Relaxed structures from a DFT study of a neutral C atom on As's site in clean GaAs(001)-c(4×4)β, strained by +3.0% in its plane

They can include metastable forms and reference structures, such as a clean host or a free molecule. Learned potentials proposed many of the starting structures, and made any amorphous part.

A slab (As61CGa48H12, net moment 1 μB), relaxed in r2SCAN+rVV10 with the first 28 atoms held:
122
Lattice="11.6343 0 0 0 11.6343 0 0 0 32.5" pbc="T T F"
H 3.525 0.616 6
H 9.342 0.616 6
H 5.201 2.292 6
H 11.018 2.292 6
H 0.616 3.525 6
H 6.433 3.525 6
H 3.525 6.433 6
H 9.342 6.433 6
H 5.201 8.109 6
H 11.018 8.109 6
H 0.616 9.342 6
H 6.433 9.342 6
As 4.363 1.454 6.968
As 10.18 1.454 6.968
As 1.454 4.363 6.968
As 7.271 4.363 6.968
As 4.363 7.271 6.968
As 10.18 7.271 6.968
As 1.454 10.18 6.968
As 7.271 10.18 6.968
Ga 0 0 8.35
Ga 5.817 0 8.35
Ga 2.909 2.909 8.35
Ga 8.726 2.909 8.35
Ga 0 5.817 8.35
Ga 5.817 5.817 8.35
Ga 2.909 8.726 8.35
Ga 8.726 8.726 8.35
As 1.461 1.416 9.721
As 7.279 1.416 9.731
As 4.323 4.37 9.727
As 10.141 4.369 9.719
As 1.462 7.233 9.727
As 7.279 7.233 9.718
As 4.325 10.188 9.719
As 10.142 10.188 9.727
Ga 5.778 2.874 11.081
Ga 11.596 2.872 11.065
Ga 2.834 5.743 11.134
Ga 8.651 5.743 11.118
Ga 5.783 8.691 11.063
Ga 11.599 8.69 11.077
Ga 2.838 11.563 11.121
Ga 8.655 11.559 11.138
As 4.325 7.232 12.446
As 10.127 7.22 12.446
As 4.311 1.404 12.456
As 10.142 1.414 12.455
As 1.381 4.296 12.493
As 7.211 4.311 12.495
As 1.402 10.121 12.493
As 7.206 10.106 12.496
Ga 2.845 2.84 13.848
Ga 8.682 2.858 13.845
Ga 5.766 5.791 13.85
Ga 11.558 5.765 13.844
Ga 2.881 8.675 13.843
Ga 5.758 11.582 13.845
Ga 11.596 11.6 13.848
Ga 8.674 8.649 13.85
As 7.222 1.4 15.195
As 4.304 4.317 15.18
As 10.116 4.314 15.241
As 1.405 7.217 15.181
As 4.318 10.131 15.241
As 10.13 10.127 15.18
As 1.406 1.399 15.26
As 7.222 7.217 15.263
Ga 5.742 2.854 16.549
Ga 2.84 5.753 16.546
Ga 11.599 8.686 16.54
Ga 11.553 2.851 16.631
Ga 8.656 5.739 16.649
Ga 5.782 8.7 16.642
Ga 2.887 11.587 16.638
Ga 8.698 11.587 16.555
As 1.429 4.302 17.946
As 4.277 7.196 17.933
As 10.163 7.245 17.932
As 1.375 10.134 17.946
As 4.367 1.418 17.991
As 10.075 1.388 17.991
As 7.189 4.224 17.98
As 7.249 10.214 17.981
Ga 2.868 2.848 19.346
Ga 5.662 5.655 19.278
Ga 11.59 5.751 19.282
Ga 2.847 8.685 19.285
Ga 8.777 8.785 19.278
Ga 11.573 11.59 19.346
Ga 6.023 0.201 19.45
Ga 8.422 2.609 19.449
As 7.221 7.219 20.387
As 10.115 4.184 20.507
As 4.328 10.254 20.505
C 7.223 1.404 20.606
As 1.401 1.405 20.707
As 1.402 7.216 20.706
As 4.331 4.193 20.82
As 10.108 10.246 20.819
Ga 8.686 5.758 21.653
Ga 5.754 8.681 21.655
Ga 8.53 0.428 21.818
Ga 5.92 2.387 21.817
Ga 2.902 11.579 22.044
Ga 11.534 2.864 22.052
Ga 2.681 5.618 22.139
Ga 0.117 8.811 22.135
As 7.279 4.425 23.118
As 7.168 10.009 23.12
As 9.983 7.178 23.161
As 4.457 7.253 23.158
As 4.452 1.226 23.481
As 9.997 1.57 23.492
As 1.205 4.261 23.617
As 1.607 10.168 23.603
As 6.325 6.289 24.528
As 8.113 8.144 24.53
As 9.049 3.564 24.615
As 10.9 5.39 24.649
As 3.54 9.044 24.642
As 5.392 10.871 24.609

A slab (As61CGa48H12, net moment 1 μB), relaxed in r2SCAN+rVV10 with the first 28 atoms held:
122
Lattice="11.6343 0 0 0 11.6343 0 0 0 32.5" pbc="T T F"
H 3.525 0.616 6
H 9.342 0.616 6
H 5.201 2.292 6
H 11.018 2.292 6
H 0.616 3.525 6
H 6.433 3.525 6
H 3.525 6.433 6
H 9.342 6.433 6
H 5.201 8.109 6
H 11.018 8.109 6
H 0.616 9.342 6
H 6.433 9.342 6
As 4.363 1.454 6.968
As 10.18 1.454 6.968
As 1.454 4.363 6.968
As 7.271 4.363 6.968
As 4.363 7.271 6.968
As 10.18 7.271 6.968
As 1.454 10.18 6.968
As 7.271 10.18 6.968
Ga 0 0 8.35
Ga 5.817 0 8.35
Ga 2.909 2.909 8.35
Ga 8.726 2.909 8.35
Ga 0 5.817 8.35
Ga 5.817 5.817 8.35
Ga 2.909 8.726 8.35
Ga 8.726 8.726 8.35
As 1.461 1.416 9.729
As 7.279 1.416 9.723
As 4.323 4.369 9.726
As 10.141 4.371 9.72
As 1.462 7.233 9.723
As 7.278 7.233 9.722
As 4.325 10.187 9.72
As 10.142 10.188 9.726
Ga 5.781 2.869 11.072
Ga 11.594 2.877 11.074
Ga 2.832 5.743 11.129
Ga 8.654 5.744 11.123
Ga 5.78 8.691 11.067
Ga 11.602 8.691 11.072
Ga 2.84 11.558 11.129
Ga 8.653 11.564 11.129
As 4.318 7.227 12.446
As 10.134 7.225 12.446
As 4.324 1.401 12.455
As 10.129 1.417 12.455
As 1.383 4.306 12.499
As 7.21 4.301 12.49
As 1.4 10.111 12.498
As 7.207 10.116 12.49
Ga 2.854 2.839 13.835
Ga 5.758 5.774 13.836
Ga 8.681 8.666 13.836
Ga 11.586 11.601 13.835
Ga 8.673 2.858 13.858
Ga 11.566 5.783 13.858
Ga 2.874 8.657 13.858
Ga 5.767 11.581 13.858
As 1.407 1.399 15.218
As 7.223 1.4 15.235
As 4.304 4.309 15.187
As 10.12 4.32 15.233
As 1.405 7.217 15.235
As 7.222 7.217 15.211
As 4.315 10.124 15.233
As 10.13 10.135 15.187
Ga 5.716 2.843 16.582
Ga 11.583 2.861 16.599
Ga 2.837 5.71 16.588
Ga 8.658 5.776 16.605
Ga 5.781 8.663 16.599
Ga 11.601 8.729 16.582
Ga 2.858 11.576 16.608
Ga 8.725 11.598 16.588
As 7.19 4.276 17.935
As 4.279 7.191 17.929
As 10.162 7.249 17.928
As 7.248 10.161 17.935
As 4.243 1.439 17.992
As 10.2 1.367 17.991
As 1.438 4.24 17.996
As 1.366 10.195 17.998
Ga 8.693 2.834 19.264
Ga 5.654 5.656 19.284
Ga 11.604 5.749 19.263
Ga 2.83 8.683 19.265
Ga 8.786 8.784 19.284
Ga 5.755 11.613 19.266
Ga 0.196 0.197 19.546
Ga 2.61 2.608 19.546
As 7.222 7.218 20.41
As 10.249 4.191 20.575
As 4.197 10.243 20.571
C 1.402 1.403 20.663
As 7.227 1.402 20.674
As 1.404 7.212 20.673
As 4.206 4.203 20.765
As 10.237 10.234 20.766
Ga 8.708 5.731 21.656
Ga 5.736 8.706 21.658
Ga 2.6 0.209 21.824
Ga 0.207 2.598 21.837
Ga 8.79 0.127 22.11
Ga 5.669 2.687 22.102
Ga 2.679 5.65 22.109
Ga 0.117 8.769 22.101
As 7.301 4.439 23.168
As 10 7.139 23.167
As 4.446 7.286 23.164
As 7.153 9.995 23.166
As 4.197 1.259 23.47
As 10.266 1.532 23.494
As 1.274 4.174 23.493
As 1.551 10.241 23.466
As 9.166 3.452 24.576
As 10.987 5.273 24.574
As 6.322 6.316 24.563
As 8.124 8.117 24.563
As 3.461 9.157 24.564
As 5.282 10.98 24.566

A slab (As61CGa48H12), relaxed in r2SCAN+rVV10 with the first 28 atoms held:
122
Lattice="11.6343 0 0 0 11.6343 0 0 0 32.5" pbc="T T F"
H 3.525 0.616 6
H 9.342 0.616 6
H 5.201 2.292 6
H 11.018 2.292 6
H 0.616 3.525 6
H 6.433 3.525 6
H 3.525 6.433 6
H 9.342 6.433 6
H 5.201 8.109 6
H 11.018 8.109 6
H 0.616 9.342 6
H 6.433 9.342 6
As 4.363 1.454 6.968
As 10.18 1.454 6.968
As 1.454 4.363 6.968
As 7.271 4.363 6.968
As 4.363 7.271 6.968
As 10.18 7.271 6.968
As 1.454 10.18 6.968
As 7.271 10.18 6.968
Ga 0 0 8.35
Ga 5.817 0 8.35
Ga 2.909 2.909 8.35
Ga 8.726 2.909 8.35
Ga 0 5.817 8.35
Ga 5.817 5.817 8.35
Ga 2.909 8.726 8.35
Ga 8.726 8.726 8.35
As 1.454 1.42 9.724
As 7.283 1.416 9.726
As 4.324 4.374 9.729
As 10.142 4.367 9.718
As 1.463 7.236 9.723
As 7.275 7.233 9.718
As 4.328 10.179 9.722
As 10.145 10.189 9.725
Ga 5.78 2.869 11.072
Ga 11.587 2.874 11.079
Ga 8.653 5.745 11.113
Ga 2.84 5.76 11.138
Ga 5.782 8.68 11.077
Ga 11.607 8.696 11.071
Ga 2.847 11.57 11.115
Ga 8.668 11.569 11.138
As 4.32 1.405 12.446
As 10.133 7.225 12.428
As 10.137 1.418 12.486
As 1.386 4.306 12.481
As 7.212 4.303 12.482
As 4.325 7.231 12.483
As 1.408 10.127 12.485
As 7.211 10.114 12.478
Ga 2.856 2.856 13.829
Ga 11.564 5.777 13.828
Ga 8.685 8.662 13.82
Ga 5.767 11.576 13.842
Ga 8.649 2.859 13.873
Ga 5.761 5.74 13.866
Ga 2.889 8.717 13.87
Ga 11.627 11.609 13.859
As 1.473 1.399 15.249
As 7.159 1.415 15.23
As 4.321 4.251 15.223
As 10.125 4.319 15.22
As 1.411 7.226 15.167
As 7.223 7.221 15.202
As 10.132 10.138 15.162
As 4.313 10.194 15.274
Ga 2.846 5.736 16.508
Ga -0.001 8.73 16.513
Ga 8.669 11.592 16.51
Ga 11.618 2.864 16.56
Ga 8.639 5.751 16.583
Ga 5.789 8.693 16.575
Ga 5.512 2.614 16.728
Ga 3.096 0.202 16.766
C 4.312 1.425 17.886
As 10.143 1.376 17.89
As 1.51 4.241 17.918
As 7.126 4.211 17.861
As 4.283 7.195 17.883
As 10.175 7.259 17.879
As 1.451 10.212 17.865
As 7.185 10.237 17.915
Ga 5.527 0.219 19.006
Ga 3.109 2.602 19.071
Ga 8.654 2.834 19.211
Ga 5.687 5.662 19.227
Ga 0.021 5.753 19.201
Ga 2.828 8.692 19.212
Ga 8.749 8.803 19.215
Ga 11.62 11.589 19.297
As 7.231 7.228 20.331
As 4.266 10.248 20.442
As 10.198 4.259 20.483
As 1.483 1.415 20.586
As 7.158 1.4 20.562
As 1.415 7.224 20.628
As 4.269 4.194 20.69
As 10.185 10.182 20.757
Ga 8.692 5.778 21.606
Ga 5.781 8.728 21.566
Ga 8.74 0.173 22.023
Ga 11.631 2.866 21.962
Ga 2.666 5.62 22.026
Ga 2.864 11.57 22.009
Ga 5.683 2.657 22.075
Ga 0.164 8.775 22.094
As 7.293 4.469 23.115
As 9.993 7.168 23.127
As 4.481 7.275 23.053
As 7.177 9.987 23.117
As 10.165 1.579 23.502
As 4.297 1.218 23.574
As 1.25 4.272 23.561
As 1.592 10.153 23.587
As 6.314 6.332 24.5
As 8.132 8.133 24.527
As 9.091 3.536 24.584
As 10.919 5.371 24.603
As 3.558 9.028 24.585
As 5.382 10.882 24.607

A slab (As61CGa48H12), relaxed in r2SCAN+rVV10 with the first 28 atoms held:
122
Lattice="11.6343 0 0 0 11.6343 0 0 0 32.5" pbc="T T F"
H 3.525 0.616 6
H 9.342 0.616 6
H 5.201 2.292 6
H 11.018 2.292 6
H 0.616 3.525 6
H 6.433 3.525 6
H 3.525 6.433 6
H 9.342 6.433 6
H 5.201 8.109 6
H 11.018 8.109 6
H 0.616 9.342 6
H 6.433 9.342 6
As 4.363 1.454 6.968
As 10.18 1.454 6.968
As 1.454 4.363 6.968
As 7.271 4.363 6.968
As 4.363 7.271 6.968
As 10.18 7.271 6.968
As 1.454 10.18 6.968
As 7.271 10.18 6.968
Ga 0 0 8.35
Ga 5.817 0 8.35
Ga 2.909 2.909 8.35
Ga 8.726 2.909 8.35
Ga 0 5.817 8.35
Ga 5.817 5.817 8.35
Ga 2.909 8.726 8.35
Ga 8.726 8.726 8.35
As 1.458 1.42 9.71
As 7.276 1.418 9.744
As 4.328 4.371 9.721
As 10.145 4.366 9.709
As 1.458 7.237 9.744
As 7.274 7.237 9.713
As 4.329 10.184 9.709
As 10.142 10.185 9.721
Ga 5.795 2.912 11.095
Ga 11.604 2.878 11.054
Ga 8.669 5.75 11.109
Ga 2.879 5.765 11.145
Ga 5.78 8.702 11.066
Ga 11.565 8.682 11.096
Ga 8.649 11.535 11.143
Ga 2.844 11.572 11.099
As 4.326 1.41 12.42
As 10.135 1.418 12.419
As 1.394 4.313 12.461
As 7.211 4.376 12.512
As 4.39 7.225 12.476
As 10.071 7.238 12.476
As 1.404 10.121 12.458
As 7.22 10.059 12.514
Ga 2.896 2.883 13.788
Ga 8.698 2.894 13.792
Ga 11.55 5.775 13.794
Ga 2.906 8.686 13.794
Ga 5.759 11.566 13.794
Ga 11.561 11.575 13.789
Ga 6.016 6.027 14.002
Ga 8.439 8.431 14.003
As 1.413 1.41 15.144
As 7.23 1.41 15.121
As 4.388 4.391 15.087
As 1.412 7.228 15.122
As 10.065 10.069 15.088
As 10.062 4.394 15.192
C 7.229 7.227 15.152
As 4.389 10.068 15.193
Ga 8.429 6.025 16.302
Ga 6.028 8.435 16.3
Ga 5.76 2.882 16.454
Ga 11.572 2.894 16.501
Ga 2.877 5.757 16.457
Ga 11.583 8.707 16.455
Ga 2.888 11.568 16.506
Ga 8.702 11.581 16.457
As 4.318 1.442 17.841
As 10.144 1.386 17.842
As 1.441 4.317 17.845
As 7.205 4.353 17.779
As 4.352 7.206 17.775
As 10.107 7.256 17.774
As 1.384 10.143 17.847
As 7.255 10.107 17.779
Ga 8.672 2.881 19.13
Ga 11.582 5.794 19.129
Ga 2.882 8.67 19.13
Ga 5.793 11.584 19.128
Ga 5.678 5.68 19.174
Ga 8.787 8.786 19.174
Ga 2.858 2.857 19.263
Ga 11.605 11.608 19.265
As 7.232 7.232 20.304
As 7.232 1.415 20.548
As 10.194 4.271 20.461
As 1.414 7.232 20.549
As 4.271 10.194 20.46
As 1.415 1.415 20.64
As 4.274 4.274 20.734
As 10.189 10.191 20.735
Ga 8.683 5.785 21.586
Ga 5.785 8.683 21.586
Ga 8.786 0.191 22.044
Ga 5.68 2.641 22.043
Ga 11.581 2.887 21.999
Ga 2.641 5.679 22.043
Ga 0.19 8.786 22.045
Ga 2.887 11.58 21.998
As 7.286 4.471 23.094
As 9.994 7.18 23.096
As 4.471 7.286 23.094
As 7.181 9.994 23.096
As 4.304 1.23 23.561
As 10.163 1.6 23.561
As 1.231 4.305 23.563
As 1.602 10.161 23.56
As 6.324 6.325 24.503
As 8.141 8.141 24.508
As 9.064 3.569 24.599
As 10.897 5.403 24.602
As 3.568 9.063 24.6
As 5.401 10.895 24.6

A slab (As61CGa48H12), relaxed in r2SCAN+rVV10 with the first 28 atoms held:
122
Lattice="11.6343 0 0 0 11.6343 0 0 0 32.5" pbc="T T F"
H 3.525 0.616 6
H 9.342 0.616 6
H 5.201 2.292 6
H 11.018 2.292 6
H 0.616 3.525 6
H 6.433 3.525 6
H 3.525 6.433 6
H 9.342 6.433 6
H 5.201 8.109 6
H 11.018 8.109 6
H 0.616 9.342 6
H 6.433 9.342 6
As 4.363 1.454 6.968
As 10.18 1.454 6.968
As 1.454 4.363 6.968
As 7.271 4.363 6.968
As 4.363 7.271 6.968
As 10.18 7.271 6.968
As 1.454 10.18 6.968
As 7.271 10.18 6.968
Ga 0 0 8.35
Ga 5.817 0 8.35
Ga 2.909 2.909 8.35
Ga 8.726 2.909 8.35
Ga 0 5.817 8.35
Ga 5.817 5.817 8.35
Ga 2.909 8.726 8.35
Ga 8.726 8.726 8.35
As 1.459 1.42 9.711
As 7.28 1.42 9.718
As 4.326 4.367 9.746
As 10.146 4.366 9.714
As 1.459 7.233 9.719
As 7.275 7.237 9.709
As 4.329 10.184 9.708
As 10.146 10.185 9.746
Ga 5.822 2.883 11.095
Ga 11.609 2.873 11.068
Ga 2.807 5.741 11.143
Ga 8.658 5.761 11.109
Ga 5.785 8.697 11.051
Ga 11.594 8.656 11.096
Ga 2.848 11.568 11.099
Ga 8.671 11.606 11.145
As 4.324 1.411 12.421
As 4.325 7.23 12.417
As 10.131 1.483 12.479
As 1.334 4.315 12.516
As 7.284 4.303 12.513
As 10.146 7.163 12.476
As 1.401 10.124 12.459
As 7.218 10.121 12.458
Ga 2.845 2.848 13.784
Ga 5.796 5.791 13.784
Ga 8.683 8.649 13.787
Ga 2.856 8.651 13.8
Ga 5.793 11.615 13.801
Ga 11.597 11.627 13.785
Ga 8.935 3.113 14.007
Ga 11.336 5.533 14.007
As 7.299 1.479 15.094
As 4.319 4.321 15.115
As 1.343 7.158 15.095
As 10.137 10.138 15.116
As 1.343 1.48 15.173
C 10.133 4.324 15.161
As 7.302 7.155 15.176
As 4.322 10.134 15.172
Ga 11.353 3.111 16.292
Ga 8.917 5.536 16.298
Ga 5.787 2.855 16.456
Ga 2.836 5.768 16.459
Ga 5.821 8.643 16.515
Ga 11.613 8.679 16.456
Ga 2.83 11.626 16.506
Ga 8.691 11.621 16.459
As 4.313 1.447 17.842
As 10.153 1.449 17.783
As 1.375 4.308 17.786
As 7.263 4.292 17.781
As 4.289 7.198 17.833
As 10.169 7.198 17.776
As 1.379 10.148 17.848
As 7.262 10.171 17.838
Ga 5.731 5.682 19.144
Ga 8.784 8.732 19.143
Ga 11.592 0.012 19.217
Ga 8.671 2.829 19.164
Ga 2.819 2.87 19.216
Ga 0 5.795 19.164
Ga 2.844 8.684 19.179
Ga 5.779 11.622 19.178
As 7.235 7.23 20.312
As 10.198 4.267 20.461
As 4.265 10.198 20.479
As 1.411 1.418 20.621
As 7.229 1.412 20.603
As 1.417 7.235 20.603
As 4.275 4.277 20.685
As 10.187 10.188 20.686
Ga 8.69 5.777 21.589
Ga 5.784 8.683 21.592
Ga 5.659 2.656 22.048
Ga 11.585 2.884 21.992
Ga 2.672 5.677 22.05
Ga 0.174 8.806 22.05
Ga 2.873 11.592 22.001
Ga 8.788 0.158 22.05
As 7.279 4.476 23.095
As 9.989 7.187 23.097
As 4.48 7.286 23.104
As 7.18 9.985 23.107
As 4.286 1.244 23.569
As 10.172 1.587 23.554
As 1.244 4.296 23.556
As 1.587 10.179 23.568
As 6.33 6.326 24.518
As 8.14 8.135 24.522
As 9.07 3.559 24.583
As 10.908 5.397 24.587
As 3.558 9.073 24.598
As 5.391 10.905 24.598

A slab (As61CGa48H12), relaxed in r2SCAN+rVV10 with the first 28 atoms held:
122
Lattice="11.6343 0 0 0 11.6343 0 0 0 32.5" pbc="T T F"
H 3.525 0.616 6
H 9.342 0.616 6
H 5.201 2.292 6
H 11.018 2.292 6
H 0.616 3.525 6
H 6.433 3.525 6
H 3.525 6.433 6
H 9.342 6.433 6
H 5.201 8.109 6
H 11.018 8.109 6
H 0.616 9.342 6
H 6.433 9.342 6
As 4.363 1.454 6.968
As 10.18 1.454 6.968
As 1.454 4.363 6.968
As 7.271 4.363 6.968
As 4.363 7.271 6.968
As 10.18 7.271 6.968
As 1.454 10.18 6.968
As 7.271 10.18 6.968
Ga 0 0 8.35
Ga 5.817 0 8.35
Ga 2.909 2.909 8.35
Ga 8.726 2.909 8.35
Ga 0 5.817 8.35
Ga 5.817 5.817 8.35
Ga 2.909 8.726 8.35
Ga 8.726 8.726 8.35
As 1.457 1.421 9.743
As 7.276 1.42 9.718
As 4.326 4.37 9.715
As 10.143 4.366 9.715
As 1.46 7.237 9.712
As 7.275 7.236 9.74
As 4.329 10.187 9.714
As 10.147 10.185 9.715
Ga 5.78 2.884 11.072
Ga 11.566 2.869 11.092
Ga 8.651 5.718 11.134
Ga 2.84 5.755 11.111
Ga 5.795 8.731 11.087
Ga 11.607 8.693 11.061
Ga 2.882 11.582 11.137
Ga 8.668 11.565 11.119
As 4.331 7.237 12.42
As 10.131 7.226 12.418
As 4.386 1.401 12.477
As 10.077 1.428 12.479
As 1.391 4.303 12.464
As 7.227 4.252 12.512
As 1.408 10.132 12.462
As 7.205 10.183 12.514
Ga 2.89 2.857 13.789
Ga 11.541 5.747 13.804
Ga 5.769 5.766 13.79
Ga 2.917 8.714 13.804
Ga 8.69 8.694 13.789
Ga 11.57 11.603 13.788
Ga 6.012 0.199 14.001
Ga 8.445 2.626 14.002
C 7.229 1.41 15.124
As 4.392 4.249 15.146
As 10.059 4.255 15.147
As 1.413 7.228 15.119
As 4.395 10.208 15.147
As 10.062 10.212 15.145
As 1.414 1.41 15.151
As 7.231 7.228 15.156
Ga 8.445 0.208 16.255
Ga 6.017 2.619 16.253
Ga 2.886 5.732 16.449
Ga 11.576 8.732 16.447
Ga 11.577 2.869 16.511
Ga 8.678 5.764 16.527
Ga 5.785 8.698 16.522
Ga 2.884 11.594 16.516
As 10.079 1.375 17.783
As 4.383 1.454 17.784
As 7.196 4.224 17.782
As 1.445 4.313 17.847
As 4.288 7.199 17.832
As 10.175 7.264 17.834
As 1.381 10.149 17.847
As 7.266 10.236 17.782
Ga 5.694 5.649 19.144
Ga 8.771 8.816 19.145
Ga 8.692 2.849 19.167
Ga 2.903 2.853 19.219
Ga 11.631 5.791 19.179
Ga 2.835 8.674 19.179
Ga 5.774 11.618 19.167
Ga 11.561 11.613 19.218
As 7.233 7.232 20.259
As 10.202 4.273 20.473
As 4.263 10.192 20.472
As 1.414 1.416 20.581
As 7.233 1.416 20.596
As 1.416 7.232 20.614
As 4.283 4.272 20.725
As 10.182 10.194 20.726
Ga 8.683 5.8 21.572
Ga 5.784 8.668 21.572
Ga 11.604 2.881 21.984
Ga 2.863 11.587 21.982
Ga 8.787 0.179 22.06
Ga 5.68 2.654 22.059
Ga 2.663 5.668 22.064
Ga 0.169 8.798 22.064
As 7.291 4.484 23.088
As 9.987 7.184 23.098
As 4.48 7.283 23.098
As 7.176 9.983 23.088
As 4.282 1.238 23.552
As 10.186 1.594 23.554
As 1.249 4.285 23.568
As 1.585 10.182 23.566
As 6.331 6.326 24.515
As 8.136 8.141 24.515
As 9.078 3.565 24.581
As 10.91 5.397 24.59
As 3.557 9.07 24.589
As 5.388 10.902 24.581

A slab (As61CGa48H12), relaxed in r2SCAN+rVV10 with the first 28 atoms held:
122
Lattice="11.6343 0 0 0 11.6343 0 0 0 32.5" pbc="T T F"
H 3.525 0.616 6
H 9.342 0.616 6
H 5.201 2.292 6
H 11.018 2.292 6
H 0.616 3.525 6
H 6.433 3.525 6
H 3.525 6.433 6
H 9.342 6.433 6
H 5.201 8.109 6
H 11.018 8.109 6
H 0.616 9.342 6
H 6.433 9.342 6
As 4.363 1.454 6.968
As 10.18 1.454 6.968
As 1.454 4.363 6.968
As 7.271 4.363 6.968
As 4.363 7.271 6.968
As 10.18 7.271 6.968
As 1.454 10.18 6.968
As 7.271 10.18 6.968
Ga 0 0 8.35
Ga 5.817 0 8.35
Ga 2.909 2.909 8.35
Ga 8.726 2.909 8.35
Ga 0 5.817 8.35
Ga 5.817 5.817 8.35
Ga 2.909 8.726 8.35
Ga 8.726 8.726 8.35
As 1.456 1.42 9.717
As 7.276 1.42 9.744
As 4.325 4.367 9.722
As 10.146 4.368 9.709
As 1.459 7.235 9.743
As 7.275 7.238 9.707
As 4.329 10.183 9.709
As 10.146 10.19 9.72
Ga 5.748 2.864 11.097
Ga 11.596 2.887 11.069
Ga 2.83 5.718 11.143
Ga 8.66 5.756 11.097
Ga 5.788 8.694 11.051
Ga 11.613 8.731 11.094
Ga 2.854 11.566 11.11
Ga 8.696 11.582 11.145
As 4.321 7.233 12.417
As 10.14 7.23 12.417
As 4.259 1.418 12.479
As 10.203 1.412 12.48
As 1.401 4.248 12.517
As 7.219 4.308 12.456
As 7.213 10.126 12.458
As 1.396 10.189 12.515
Ga 8.716 2.877 13.796
Ga 5.742 5.757 13.792
Ga 11.568 5.756 13.794
Ga 2.889 8.704 13.793
Ga 8.714 8.702 13.791
Ga 5.74 11.584 13.795
Ga 0.201 0.212 13.997
Ga 2.622 2.614 13.997
C 1.413 1.41 15.143
As 7.229 1.41 15.122
As 4.249 4.252 15.087
As 1.413 7.227 15.121
As 10.205 10.208 15.087
As 10.202 4.257 15.195
As 7.23 7.227 15.152
As 4.251 10.205 15.195
Ga 2.614 0.205 16.294
Ga 0.21 2.619 16.29
Ga 5.745 2.868 16.455
Ga 2.863 5.742 16.458
Ga 8.701 5.756 16.517
Ga 5.758 8.706 16.511
Ga 11.599 8.721 16.455
Ga 8.716 11.596 16.458
As 4.25 1.438 17.783
As 10.21 1.389 17.784
As 1.438 4.249 17.787
As 7.202 4.284 17.837
As 4.285 7.203 17.832
As 10.177 7.259 17.833
As 1.388 10.21 17.789
As 7.257 10.175 17.836
Ga 5.741 0.001 19.128
Ga 8.722 2.83 19.13
Ga -0.001 5.742 19.128
Ga 2.831 8.721 19.13
Ga 2.87 2.869 19.247
Ga 5.69 5.693 19.19
Ga 8.773 8.772 19.19
Ga 11.593 11.596 19.248
As 7.232 7.232 20.321
As 7.232 1.415 20.549
As 10.203 4.261 20.462
As 1.415 7.231 20.549
As 4.262 10.202 20.461
As 1.415 1.415 20.62
As 4.279 4.28 20.733
As 10.184 10.185 20.734
Ga 8.692 5.774 21.588
Ga 5.775 8.692 21.588
Ga 8.772 0.175 22.045
Ga 5.693 2.656 22.044
Ga 11.592 2.877 21.995
Ga 2.655 5.693 22.044
Ga 0.174 8.771 22.044
Ga 2.876 11.591 21.994
As 7.291 4.473 23.101
As 9.991 7.174 23.103
As 4.474 7.291 23.1
As 7.175 9.991 23.103
As 4.307 1.238 23.553
As 10.159 1.593 23.552
As 1.238 4.308 23.554
As 1.594 10.158 23.55
As 6.327 6.327 24.51
As 8.138 8.137 24.514
As 9.071 3.563 24.598
As 10.904 5.396 24.601
As 3.561 9.07 24.599
As 5.394 10.902 24.6
